{"formula": "TiPtSe4", "sg": "No. 164", "case": "neutral platinum vacancy defect (VPt), 24-atom cell", "xc": "rev-vdW-DF2", "density of states within about 0.4 eV of the Fermi energy [states/eV per atom]": 0.451}
{"formula": "HfPtSi2", "sg": "Pmc21", "case": "neutral Si-on-Pt antisite, 32-atom cell", "xc": "PBEsol", "remark": "doubtful: it relaxed to a cell whose proportions differ from the given one's by over 8%", "density of states within about 0.4 eV of the Fermi energy [states/eV per atom]": 0.446}
{"formula": "Ta2W2GeSi7", "sg": "Cm", "case": "As substituting for Si (site 5 of 7), 3.57% As", "xc": "r2SCAN", "density of states within about 0.4 eV of the Fermi energy [states/eV per atom]": 0.221}
{"formula": "InAlNSb", "sg": "No. 160", "case": "selenium at the nitrogen position (SeN), 14.3% Se", "xc": "PBE", "density of states within about 0.4 eV of the Fermi energy [states/eV per atom]": 0.224}
{"formula": "Ga4AsBi3", "sg": "No. 38", "case": "germanium at the arsenic position (GeAs), 1 in 4", "xc": "revPBE", "density of states within about 0.4 eV of the Fermi energy [states/eV per atom]": 0.167}
{"formula": "C15 MgZn2", "sg": "Fd-3m", "case": "neutral Zn vacancy, 24-atom cell", "xc": "PBEsol", "density of states within about 0.4 eV of the Fermi energy [states/eV per atom]": 0.278}
{"formula": "WGe2 (tungsten digermanide)", "sg": "No. 139", "xc": "PBEsol", "density of states within about 0.4 eV of the Fermi energy [states/eV per atom]": 0.269}
{"formula": "GeSi5P4N4", "sg": "No. 6", "xc": "LAK", "density of states within about 0.4 eV of the Fermi energy [states/eV per atom]": 0.061}
{"formula": "LiPtGa2", "sg": "Fm-3m", "case": "Mg substituting for Ga, 1 in 16", "xc": "PBEsol", "density of states within about 0.4 eV of the Fermi energy [states/eV per atom]": 0.237}
{"formula": "TaRu3", "sg": "No. 221", "case": "gold at the ruthenium position (AuRu), 1 in 24", "xc": "PBE", "density of states within about 0.4 eV of the Fermi energy [states/eV per atom]": 1.057}
{"formula": "PdNiSi", "sg": "No. 157", "xc": "PBE", "density of states within about 0.4 eV of the Fermi energy [states/eV per atom]": 0.256}
{"formula": "Be12Pt", "sg": "No. 139", "case": "neutral beryllium vacancy defect (VBe) (site 2 of 3), 52-atom cell", "xc": "r2SCAN", "density of states within about 0.4 eV of the Fermi energy [states/eV per atom]": 0.139}
{"formula": "ZrTiSi2", "sg": "No. 26", "xc": "PBE", "density of states within about 0.4 eV of the Fermi energy [states/eV per atom]": 0.364}
{"formula": "WN", "sg": "P63mc", "case": "O substituting for N, 1 in 18", "xc": "r2SCAN", "density of states within about 0.4 eV of the Fermi energy [states/eV per atom]": 0.607}
{"formula": "Mg2PdAg", "sg": "No. 65", "case": "under +1.2% of biaxial strain in the (110) plane", "xc": "PBE", "density of states within about 0.4 eV of the Fermi energy [states/eV per atom]": 0.354}
{"formula": "ZrTaAlC", "sg": "P-3m1", "case": "Pb substituting for Al, 25% Pb", "xc": "TPSS", "density of states within about 0.4 eV of the Fermi energy [states/eV per atom]": 0.391}
{"formula": "SnSi7C6Ge2", "sg": "No. 6", "xc": "r²SCAN+rVV10", "density of states within about 0.4 eV of the Fermi energy [states/eV per atom]": 0.104}
{"formula": "Y2BiO2", "sg": "I4/mmm", "case": "N substituting for O, under -0.75% of biaxial strain in the (001) plane (on the ordered crystal's own axes), 1 in 10", "xc": "r2SCAN", "density of states within about 0.4 eV of the Fermi energy [states/eV per atom]": 0.126}
{"formula": "HfNi2Si2", "sg": "No. 139", "xc": "PBE", "density of states within about 0.4 eV of the Fermi energy [states/eV per atom]": 0.534}
{"formula": "Fe6AlAsN2", "sg": "No. 121", "xc": "PBE", "density of states within about 0.4 eV of the Fermi energy [states/eV per atom]": 0.834, "spin polarization ratio near the Fermi energy [%]": -0.08, "maximum site-projected spin moment [Bohr magnetons]": 1.746}
{"formula": "HfN", "sg": "I4/mmm", "case": "neutral O interstitial, under +0.75% of biaxial strain in the (001) plane, 32-atom cell", "xc": "PBEsol", "density of states within about 0.4 eV of the Fermi energy [states/eV per atom]": 0.307}
{"formula": "In2AsBi", "case": "selenium at the arsenic position (SeAs) in a sheet, 25% Se", "xc": "PBEsol", "density of states within about 0.4 eV of the Fermi energy [states/eV per atom]": 0.243}
{"formula": "TiTaSi4", "sg": "P21/m", "xc": "r2SCAN", "density of states within about 0.4 eV of the Fermi energy [states/eV per atom]": 0.382}
{"formula": "TiNbAl6", "sg": "C2/m", "case": "neutral Al vacancy (next to 8 Al, 3 Nb and 1 Ti), 24-atom cell", "xc": "PBE", "density of states within about 0.4 eV of the Fermi energy [states/eV per atom]": 0.515}
{"formula": "beta-gold monoselenide", "xc": "vdW-DF-C09", "density of states within about 0.4 eV of the Fermi energy [states/eV per atom]": 0.197}
{"formula": "MgCu3S2Se2", "sg": "No. 156", "case": "silver at the magnesium position (AgMg), 1 in 4", "xc": "r2SCAN", "density of states within about 0.4 eV of the Fermi energy [states/eV per atom]": 0.642}
{"formula": "ZrTaWMoAl12", "sg": "Pmm2", "xc": "PBEsol", "density of states within about 0.4 eV of the Fermi energy [states/eV per atom]": 0.321, "mixing enthalpy with respect to Pmmm Ta2WMoAl12 and Pmmm Zr2WMoAl12 [meV atom⁻¹]": -6.579}
{"formula": "Ga4AlN3P2", "sg": "No. 160", "case": "silicon at the nitrogen position (SiN) (next to 1 Al and 3 Ga), 16.7% Si", "xc": "r²SCAN+D3(BJ)", "density of states within about 0.4 eV of the Fermi energy [states/eV per atom]": 0.078}
{"formula": "Si2GeSn", "sg": "No. 156", "xc": "RPBE", "density of states within about 0.4 eV of the Fermi energy [states/eV per atom]": 0.077}
{"formula": "Ni3Zn3Ge2", "sg": "No. 25", "xc": "PBEsol", "density of states within about 0.4 eV of the Fermi energy [states/eV per atom]": 0.421}
{"formula": "ZrTiN", "sg": "No. 65", "case": "neutral titanium vacancy defect (VTi), 24-atom cell", "xc": "r2SCAN", "density of states within about 0.4 eV of the Fermi energy [states/eV per atom]": 0.573}
{"formula": "TaNb2B2", "sg": "No. 127", "xc": "PBEsol", "density of states within about 0.4 eV of the Fermi energy [states/eV per atom]": 0.299}